{"formula": "rhombohedral AgGaC2O6", "sg": "R-3, no. 148", "xc": "G0W0 with spin-orbit coupling", "calculated band gap [eV]": 5.8}
{"formula": "orthorhombic magnesium scandium selenide", "sg": "Imma, no. 74", "xc": "r2SCAN meta-GGA", "magnetization M [Bohr magnetons per atom]": 0.0}